DFT results

| crystal | space group | system | measured | method | result |
|---|---|---|---|---|---|
| ordered Mg0.25Cd0.75Te | I-42m | -0.75% biaxial strain in the (110) plane | - | DFT-HSE06 | unit-cell parameter a 6.532 Å; c lattice constant 12.98 Å; density ρ 5.229 g cm⁻³; avg. NN distance rNN 2.803 Å; minimum first-shell distance around Cd 2.831 Å; longest Cd–neighbour distance in the first coordination sphere 2.839 Å |
| A15 Mo3Pt | Pm-3n | - | a = 4.989 Å (A15) | DFT-r2SCAN | unit-cell parameter a 4.990 Å; density ρ 12.91 g cm⁻³; avg. NN distance rNN 2.569 Å; minimum first-shell distance around Pt 2.790 Å; longest Pt–neighbour distance in the first coordination sphere 2.790 Å |
| ScU3Cu8Si8 | I4mm | +3% biaxial strain in the (001) plane | - | DFT-PBEsol | unit-cell parameter a 5.758 Å; c lattice constant 18.50 Å; density ρ 8.079 g cm⁻³; avg. NN distance rNN 2.453 Å; minimum first-shell distance around Cu 2.249 Å; longest Cu–neighbour distance in the first coordination sphere 2.389 Å |
| Ti12CO3N2 | Cmm2 | at 7.5 GPa | - | DFT-r2SCAN | unit-cell parameter a 6.916 Å; unit-cell parameter b 6.924 Å; c lattice constant 8.976 Å; density ρ 5.118 g cm⁻³; avg. NN distance rNN 2.036 Å; minimum first-shell distance around Ti 2.014 Å |